ordered Cs₀.₅Na₀.₅Ge (P2₁/c) | r²SCAN shifted to the HSE06 gap | computed offset of the absorption onset above the band gap 0.26 eV | E_onset (direct absorption, α = 10/μm) 2.11 eV | direct-transition absorption coefficient α(589 nm) 9.9 per μm | ideal solar conversion efficiency of a 0.5 micron thick PV cell without phonon-assisted absorption 23.3 %
Fr₂NaSbCl₆ (Fm-3m) | r²SCAN+rVV10 | 5s-projected electron count per Sb site in the occupied bands 2.0 | centre of gravity of the occupied Sb 5s states with respect to the top of the valence band -6.96 eV | 5p-projected electron count per Sb site in the occupied bands 1.9 | 3p-projected electron count per Cl site in the occupied bands 5.6 | centre of gravity of the occupied Cl 3p states with respect to the top of the valence band -2.20 eV
Y₂(SeO₄)₃ (R-3c) | HSE06 hybrid DFT | computed energy gap 6.39 eV
Ca₄BiPO (I4mm) | r2SCAN meta-GGA | electron band mass 0.32 m_0
ScNi₉Sn₂ intermetallic (P4/mmm) | r2SCAN meta-GGA | saturation magnetic polarisation Js 0.072 T | DOS spin polarization at EF -58 %
Ca₃PtGa₃Sn₂ intermetallic (P-62m) | r2SCAN meta-GGA | mean Bader effective charge QB of Ca 1.35 e | mean Bader effective charge QB of Pt -1.50 e | mean Bader effective charge QB of Ga -0.02 e | mean Bader effective charge QB of Sn -1.24 e
VI₂·2H₂O (P-1) | r²SCAN+U+rVV10 | average Bader volume per V atom 12.3 Å³ | average Bader volume per O atom 17.5 Å³ | average Bader volume per H atom 2.6 Å³ | average Bader volume per I atom 47.1 Å³
MoMn₃Pd₁₂ intermetallic (P4/mmm) | r2SCAN meta-GGA | average Bader volume per Mo atom 13.3 Å³ | average Bader volume per Mn atom 11.0 Å³ | average Bader volume per Pd atom 16.0 Å³